Computed values

We ran LDA on antimony on the tellurium site in ordered GaTe0.5Se0.5 in P-6m2 (1 in 8) and found that its calculated E_gap (HOMO-LUMO) is 0.000 eV.